Calculations on a PdSn$_{3}$/AlGaSb$_{2}$(001) Schottky contact with r2SCAN yield an interfacial energy γ of 0.34 J/m2.

Calculations on a ZrNi$_{3}$/InGaP$_{2}$(001) Schottky contact with r2SCAN yield an interfacial energy γ of 0.22 J/m2.

With r2SCAN, we obtain for a PdGe/AlGaSb$_{2}$(001) Schottky contact an interfacial energy γ of 0.42 J/m2.

Calculations on a Nb$_{3}$Os/InGaP$_{2}$(110) Schottky contact with r2SCAN yield an interfacial energy γ of 0.57 J/m2.